DFT results

Ba3Ga2Ge2 (C2/m, No. 12) by DFT-r2SCAN -> L* 71, CIELAB a* (+ red, − green) -2, CIELAB b* (+ yellow, − blue) -2, colour coordinate C* (CIELAB) 3
β-Cs2I4O11 by r2SCAN + SOC -> spin-orbit-induced spin splitting in the valence band 0.00 meV, valence-band linear Rashba/Dresselhaus spin-splitting coefficient 0.00 eV Å, conduction-electron spin splitting 0.00 meV, conduction-band spin-splitting coefficient α 0.00 eV Å
Bi2GaSe4Cl (C2/m) by r2SCAN+rVV10 shifted to the HSE06 gap -> calculated offset of the absorption onset above the band gap 0.36 eV, optical absorption edge at 10 μm⁻¹ (direct transitions only) 2.36 eV, coefficient of direct absorption for 589 nm light 2.0 per μm, theoretical maximum power conversion efficiency of a 0.5 μm thick solar cell from direct absorption 21.3 %
Hf(SO4)2·4H2O (Fddd) by r2SCAN+rVV10 -> second-order elastic constant C44 27.9 GPa, second-order elastic constant C55 6.4 GPa, second-order elastic constant C66 40.7 GPa